Calculated properties

Calculations on Hf(OiPr)4 adsorbed on amorphous SiO2 with 2.1 OSiMe3 and 2.1 OH per nm² (not dissociated, surface concentration 0.69E14 cm-2) with RPBE-D3//r²SCAN+rVV10 (remark: not checked against measurements; one small patch, and a learned potential made the glass; counts from the monomer, though the vapour can be largely dimers; the surface is metastable, as it has a lower form; at best metastable, as a reacted form is lower in r2SCAN+rVV10) yield an adsorption energy (negative if bound) of -0.75 eV.
With r²SCAN+rVV10//rev-vdW-DF2, we obtain for SiH4 adsorbed on Mo(110) precovered with 3.6 Br per nm² (1.12 nm² cell) (remark: the same calculation in rev-vdW-DF2 missed its lab check on clean surfaces; an adsorbed state may be short-lived; it may split as it lands) an adsorption energy (negative if bound) of -2.53 eV and a change in adsorption energy from the clean surface (positive if weaker) of 0.26 eV.
With rev-vdW-DF2//r²SCAN+rVV10, we obtain for AlH3(NEtMe2) adsorbed on hydroxylated α-Al2O3(0001), with 15.3 bridging OH per nm² (not dissociated, surface concentration 0.73E14 cm-2) (remark: not checked against measurements) an adsorption energy (negative if bound) of -1.05 eV.
With optB88-vdW//rev-vdW-DF2, we obtain for HCN adsorbed on Ti5Si3(0001) exposing both Si and Ti atoms (remark: the same calculation in rev-vdW-DF2 missed its lab check; its magnetic state may differ from rev-vdW-DF2's; the program warned about an electronic state) an adsorption energy (negative if bound) of -4.06 eV and a formation energy (against CH4(g), NH3(g) and H2(g)) of -0.97 eV.